crystal; symmetry; system; theory; remark; result
ZnSrSi; No. 194; -; LDA+SOC; -; calculated band gap 0.00 eV
Zn3Hg2Cd3S8; No. 156; at 1.5 GPa; GGA-PBEsol; without LO-TO splitting; highest zone-center phonon frequency 342 cm⁻¹
BaMgSbH; P3m1; -; HSE; -; calculated band gap 2.27 eV
PbZrCaSrO6; No. 146; -1.6% uniaxial strain along [1-100]; r2SCAN+rVV10; -; "energy relative to the unstrained cell 2.090 meV/atom; uniaxial stress, positive in tension -2.990 GPa"
Hg4MgS3Te2; No. 160; -; GGA-PBEsol; without LO-TO splitting; highest zone-center phonon frequency 281 cm⁻¹
Bi3Pb2Zn2As; No. 5; -; GGA-PBEsol; -; elastic Debye temperature 136.9 K
SiH3Br; No. 36; at 1 GPa; LDA; without LO-TO splitting; highest zone-center phonon frequency 2201 cm⁻¹
Mo2MgO4; No. 227; -; GGA-PBEsol; without LO-TO splitting; highest zone-center phonon frequency 749 cm⁻¹
Sr2BaH3O3Br3; No. 146; -; LDA; -; volume 18.7 Å³ per atom
Sc3H2FBr3I3; No. 8; -; LDA; doubtful: it includes the strain energy of another functional's geometry; energy of mixing from ScHBrI and ScFBrI in the R3m structure 0.154 meV/atom
Cd4SSeTe2; P3m1; -; GGA-PBEsol; -; bulk modulus 47 GPa
hcp Au; -; +0.5% uniaxial strain along [11-20]; HSE; "doubtful: the k-mesh, or the interpolation on it, may be too coarse; without LO-TO splitting"; highest zone-center phonon frequency 140 cm⁻¹